| formula | symmetry | system | method | remark | site-projected net spin of p character (PAW sphere) [electrons] |
|---|---|---|---|---|---|
| HfO2 | Pca21 | Al on Hf's site next to N on O's site, charge +3, spin 1/2, on the O site with 3 Hf at a mean 2.10 Å, about C1 symmetry, nucleus: O with 1 N at 1.35 Å and 2 Hf at 2.21 to 2.29 Å, 1.35 Å from the atom with the most spin | HSE06 | the electron may be partly the host's own | 0.085 |